Simulation summary

According to TM, orthorhombic Zr2PtCuAl4 (space group Amm2, No. 38) has a mean density of states in a window of roughly ±0.2 eV centred on EF of 0.561 states/eV per atom.
According to PBEsol+U, tetragonal CuInGeO4 (space group I-4, No. 82) has a mean density of states in a window of roughly ±0.2 eV centred on EF of 0.553 states/eV per atom.
At the DFT-LDA level, cubic ZrPt4Sn (space group F-43m, No. 216) (with the lattice vectors of ZrNi4Sn) shows a mean density of states in a window of roughly ±0.2 eV centred on EF of 0.301 states/eV per atom.
According to r2SCAN meta-GGA, orthorhombic W2Nb (space group Cmcm, No. 63) (biaxial ε∥ = -1.2%, (100) plane) has a mean density of states in a window of roughly ±0.2 eV centred on EF of 0.391 states/eV per atom, an E(ε) − E(0) of 7.711 meV atom⁻¹ and an average in-plane stress (tensile positive) of -6.307 GPa.
At the HSE12s level, rhombohedral Zr2PdAl3 (space group R-3m, No. 166) shows a mean density of states in a window of roughly ±0.2 eV centred on EF of 0.646 states/eV per atom.
According to TM, orthorhombic TaPt2 (space group Immm, No. 71) has a mean density of states in a window of roughly ±0.2 eV centred on EF of 0.512 states/eV per atom and an avg. Fermi velocity vF of 6.161 10⁵ m/s.
At the DFT (PBEsol) level, tetragonal TiPtHg (space group P4/nmm, No. 129) shows a mean density of states in a window of roughly ±0.2 eV centred on EF of 0.927 states/eV per atom.
According to HSE06 hybrid DFT, tetragonal CuAgIn4 (space group P4/mmm, No. 123) (with the lattice vectors of AuAgIn4) has a mean density of states in a window of roughly ±0.2 eV centred on EF of 0.356 states/eV per atom.
According to AM05, tetragonal Nb2MoPd (space group P4/mmm, No. 123) has a mean density of states in a window of roughly ±0.2 eV centred on EF of 0.938 states/eV per atom and an avg. Fermi velocity vF of 3.806 10⁵ m/s.
At the r2SCAN+rVV10 level, WOBr3 (space group C2/m) shows a mean density of states in a window of roughly ±0.2 eV centred on EF of 0.881 states/eV per atom.
At the DFT-LDA level, monoclinic Ru5Ge (space group P2/m, No. 10) shows a mean density of states in a window of roughly ±0.2 eV centred on EF of 1.087 states/eV per atom.
According to rVV10, cubic ZrNbV4 (space group F-43m, No. 216) has a mean density of states in a window of roughly ±0.2 eV centred on EF of 1.892 states/eV per atom.
According to N12, tetragonal Rh2PtGa (space group P4/mmm, No. 123) has a mean density of states in a window of roughly ±0.2 eV centred on EF of 0.816 states/eV per atom and an avg. Fermi velocity vF of 3.992 10⁵ m/s.
At the r2SCAN+SOC level, tetragonal Mg4RhPd (space group P4/mmm, No. 123) shows a mean density of states in a window of roughly ±0.2 eV centred on EF of 0.334 states/eV per atom.
At the DFT (PBEsol) level, hcp Cd (space group P63/mmc) (remark: doubtful: the k-mesh, or the interpolation on it, may be too coarse) shows a mean density of states in a window of roughly ±0.2 eV centred on EF of 0.214 states/eV per atom and an avg. Fermi velocity vF of 14.58 10⁵ m/s.
At the optB88-vdW level, monoclinic NbRh (space group P2/m, No. 10) shows a mean density of states in a window of roughly ±0.2 eV centred on EF of 1.019 states/eV per atom.